Computed values

GGA-PBE run on TiCrO4 (space group Pmn21) finished: total magnetic moment per atom = 0.33 Bohr magnetons per atom
PBE0@PBE run on trigonal W2MoS6 (space group P3m1), biaxially strained by -3% in the (0001) plane finished: computed band gap E_g = 2.31 eV